MgCN2 (11-20) surface (R-3m), 9.8 Å film | GGA-PBEsol | conduction band minimum below the vacuum level: 1.85 eV
GaAlSeS (P3m1), 2D slab, 1 layer | r2SCAN+D3(BJ) (remark: doubtful) | conduction band minimum below the vacuum level: 3.31 eV
InGaTe2, Pb_{In} in a sheet, 1 in 9 | HSE (remark: doubtful) | conduction band minimum below the vacuum level: 4.17 eV
ScTlGeBr6 (11-20) surface (P312), 7.0 Å film | r²SCAN | conduction band minimum below the vacuum level: 3.70 eV
ScCuSe2 (11-20) surface (P3m1), 15.5 Å film | HSE | conduction band minimum below the vacuum level: 3.59 eV
YScCTe (11-20) surface (P63mc), 5.5 Å film | r²SCAN | conduction band minimum below the vacuum level: 3.58 eV
ZrSSe (P2/m), sheet, 3 layers | r2SCAN+D3(BJ) | conduction band minimum below the vacuum level: 5.38 eV
CdHg4SeTe4 (010) surface (Imm2), 9.1 Å film | DFT-LDA | conduction band minimum below the vacuum level: 4.49 eV
ZrSnS4 (110) surface (Imma), 5.1 Å film | optB88-vdW | conduction band minimum below the vacuum level: 5.09 eV
anticotunnite Li2O (010) surface, 9.3 Å film | GGA-PBEsol | conduction band minimum below the vacuum level: 1.19 eV
CsLiTlBi (11-20) surface (R3m), 9.8 Å film | HSE12 | conduction band minimum below the vacuum level: 2.36 eV
InAlAsSb (11-20) surface (P3m1), 6.5 Å film | HSE | conduction band minimum below the vacuum level: 4.25 eV